compound, case, theory, remark, result
ligand substitution [Ti(H₂O)₆]³⁺ + HPO₄²⁻ → [Ti(H₂PO₄)(OH)(H₂O)₄]⁺ + H₂O in water, "ligand, in any protonation state: phosphate", ωB97M-V/SMD//B3LYP-D4 with no outer waters, this method missed its lab check; the method's mean absolute error on like measurements is 9.3 log units, log10 K_assoc at T = 25 °C 25.4; standard reaction Gibbs energy at 25 °C -144.8 kJ mol⁻¹
the aqueous equilibrium [Ce(H2O)8]³⁺ + C2F3O2⁻ ⇌ [Ce(C2F3O2)(H2O)8]²⁺, "ligand, in any protonation state: trifluoroacetate", ωB97M-V/C-PCM//B3LYP-D4 with no outer waters, the same calculation in ωB97M-V/SMD missed its lab check, log10 K_assoc at T = 25 °C 8.4